cubic Cu2Ta (space group #227), -0.8% biaxial strain in the (110) plane | DFT (r2SCAN) | calculated E_gap: 0.00 eV